Computed values

compound, symmetry, system, method, remark, result
Au4SnSb, R3, at 8 GPa, r²SCAN, doubtful, maximum distance from Sb to its first-shell neighbors 3.600 angstrom
Ru6MoW, P-6m2, -, MACE-MPA-0 (machine-learned potential), -, elastic stiffness constant C44 138.4 GPa; Poisson's ratio (Hill) 0.285; longitudinal acoustic velocity (polycrystalline average) 6.514 km s⁻¹; aggregate shear-wave velocity V_S 3.569 km s⁻¹; Debye temperature (elastic) 486.0 K